HSE06 predicts that O-site Cl in amorphous Ga-Zn mixed oxide ([Ga]:[Zn] = 1:1) (at an O position whose bonds measured 1.84 and 1.86 Å to Ga and 1.94 Å to Zn before the defect was introduced) (remark: a learned potential made the glass; not checked against measurements; one site in one model; includes a lasting rearrangement of the glass) has a reaction energy for filling the oxygen vacancy with ½Cl2 (charge state 0 → +1, Fermi level at the CBM, negative if favorable) of -0.94 eV.

HISS gives O-site Cl in amorphous In-Ga mixed oxide ([In]:[Ga] = 1:5) (averaged over sites) (remark: a learned potential made the glass; not checked against measurements) a reaction energy for filling the oxygen vacancy with ½Cl2 (charge state 0 → +1, Fermi level at the CBM, negative if favorable) of -1.46 eV.